{"compound": "AlB2PAs2", "space_group": "Imm2", "system": "(100) surface, 3.5 Å film", "method": "GW (G₀W₀@PBEsol)", "calculated band gap [eV]": 2.82}
{"compound": "V3AsN (110)", "space_group": "Cmcm, No. 63", "system": "film thickness 8.8 Å", "method": "r²SCAN", "calculated band gap [eV]": 0.00, "measured": "bulk V3AsN (filled Re3B type, Cmcm): band gap 0 eV (a metal, no gap)"}
{"compound": "NbV3Te8", "space_group": "R-3m, No. 166", "method": "r²SCAN+D3(BJ)", "calculated band gap [eV]": 0.00}
{"compound": "CaYAgS3 (001)", "space_group": "P2_1/m, No. 11", "system": "film thickness 8.8 Å", "method": "HSEsol", "calculated band gap [eV]": 2.21}